formula	case	functional	remark	bond length Rh-H [Å]	shortest bond length Rh-Rh [Å]	longest bond length Rh-Rh [Å]	bond length Rh-S (to the adsorbate) [Å]
pristine rhodium (111) substrate	surface Rh atom (bonded to H and 9 Rh, and to S of the adsorbate; 0.1 Å above the adsorbate-free surface's top heavy atom) beside reacted MeSH (split into CH3S (on Rh) and H (on Rh)), adsorbate coverage of 1.01 per nm²	r²SCAN+rVV10	other products may be lower	1.81	2.68	2.80	2.22